{"formula": "additional thallium atom in the amorphous Al2O3 matrix", "case": "charge state 0, averaged over the lowest-energy site in each cell", "xc": "DFT-r2SCAN", "remark": "this method missed its lab check; a learned potential made the glass; charge or spin leaves the guest in some cells", "shortest interatomic distance from Tl [Å]": 2.50}